When Pt2Cu (C2/c) is calculated with r²SCAN, the density of states within about 0.2 eV of the Fermi level is 1.058 states/eV per atom, the Drude plasma energy (mean over directions) is 4.731 eV and the resistivity times mean free path, ρλ (mean over directions) is 8.687 10⁻¹⁶ Ω m².

When TaTi2 (Cmmm) is calculated with BLYP, the density of states within about 0.2 eV of the Fermi level is 2.034 states/eV per atom.

We ran rev-vdW-DF2 on Nb4W (I4/m) (+1.5% biaxial strain in the (001) plane) and found that its density of states within about 0.2 eV of the Fermi level is 1.152 states/eV per atom, its energy relative to the unstrained cell is 5.474 meV/atom and its mean in-plane stress, positive in tension is 3.201 GPa.

When SrZn2Ge2 (C2/m) is calculated with vdW-DF-cx, the density of states within about 0.2 eV of the Fermi level is 0.150 states/eV per atom and the resistivity times mean free path, ρλ (mean over directions) is 59.57 10⁻¹⁶ Ω m².

When HfPtNiZn (F-43m) (+2% biaxial strain in the (111) plane) is calculated with r²SCAN, the density of states within about 0.2 eV of the Fermi level is 0.536 states/eV per atom, the mean Fermi velocity is 5.402 10⁵ m/s, the energy relative to the unstrained cell is 9.817 meV/atom and the mean in-plane stress, positive in tension is 5.227 GPa.

We ran HSE12s on Cu2NbAs2 (P-3m1) and found that its density of states within about 0.2 eV of the Fermi level is 0.527 states/eV per atom.

We ran PBEsol on Sr2Al3Ge (R-3m) (on the lattice of Sr2Al3Sn) and found that its density of states within about 0.2 eV of the Fermi level is 0.457 states/eV per atom, its Drude plasma energy (mean over directions) is 4.594 eV, its Drude plasma energy (in the basal plane) is 4.624 eV, its Drude plasma energy (along c) is 4.533 eV, its resistivity times mean free path, ρλ (mean over directions) is 15.15 10⁻¹⁶ Ω m² and its resistivity times mean free path, ρλ (in the basal plane) is 15.34 10⁻¹⁶ Ω m².

When CdLaY (Cmcm) is calculated with revTPSS, the density of states within about 0.2 eV of the Fermi level is 0.948 states/eV per atom.

We ran PBEsol on HfNiCuIn (F-43m) and found that its density of states within about 0.2 eV of the Fermi level is 0.421 states/eV per atom, its mean Fermi velocity is 4.391 10⁵ m/s, its shear modulus (Hill average) is 58.50 GPa, its Young's modulus (Hill average) is 155.5 GPa, its elastic constant C11 is 194.8 GPa and its elastic constant C12 is 129.8 GPa.

When HfTaV2C4 (Cmmm) is calculated with WC, the density of states within about 0.2 eV of the Fermi level is 0.502 states/eV per atom.

When Zn4SSe2Te (P4/mmm) is calculated with HSE06, the density of states within about 0.2 eV of the Fermi level is 0.096 states/eV per atom.

We ran LAK on Ba3InO (Pm-3m) and found that its density of states within about 0.2 eV of the Fermi level is 0.984 states/eV per atom.

When MgRh2In (Fm-3m) is calculated with PBEsol, the density of states within about 0.2 eV of the Fermi level is 0.336 states/eV per atom, the mean Fermi velocity is 6.881 10⁵ m/s, the shear modulus (Hill average) is 78.16 GPa, the Young's modulus (Hill average) is 201.1 GPa, the elastic constant C11 is 231.2 GPa and the elastic constant C12 is 120.0 GPa.

When hexagonal hafnium diboride (+1% uniaxial strain along [1-100]) is calculated with SOGGA, the density of states within about 0.2 eV of the Fermi level is 0.096 states/eV per atom, the energy relative to the unstrained cell is 1.742 meV/atom and the uniaxial stress, positive in tension is 5.811 GPa.

We ran vdW-DF3-opt2 on TaH (Cccm) and found that its density of states within about 0.2 eV of the Fermi level is 0.238 states/eV per atom and its mean Fermi velocity is 6.613 10⁵ m/s.

We ran TM on Hf4ZnCu (P4/mmm) and found that its density of states within about 0.2 eV of the Fermi level is 0.674 states/eV per atom.

We ran PBEsol on Mn2CoIn (F-43m) (remark: not the ground state) and found that its density of states within about 0.2 eV of the Fermi level is 0.919 states/eV per atom, its mean Fermi velocity is 2.580 10⁵ m/s, its spin polarisation near the Fermi level is -41.95 % and its largest spin moment on one atom is 3.365 μB.

When W4MoN5 (P-6m2) is calculated with LDA, the density of states within about 0.2 eV of the Fermi level is 0.540 states/eV per atom.

We ran SCAN on AgAl5 (Pmmm) and found that its density of states within about 0.2 eV of the Fermi level is 0.357 states/eV per atom.

When Ag3TiAl4 (P4/mmm) is calculated with r²SCAN, the density of states within about 0.2 eV of the Fermi level is 0.396 states/eV per atom.

When YFe2SiP (I4mm) is calculated with vdW-DF2, the density of states within about 0.2 eV of the Fermi level is 0.572 states/eV per atom.

We ran optB88-vdW on Ca4CuZn (P4/mmm) (on the lattice of Ca4AuZn) and found that its density of states within about 0.2 eV of the Fermi level is 0.970 states/eV per atom.

We ran BEEF-vdW on SrAgNiZn (R3m) and found that its density of states within about 0.2 eV of the Fermi level is 0.513 states/eV per atom and its mean Fermi velocity is 4.898 10⁵ m/s.

When HfZr2S2Se2Te2 (Cm) (+1.2% biaxial strain in the (001) plane) is calculated with rSCAN, the density of states within about 0.2 eV of the Fermi level is 0.082 states/eV per atom.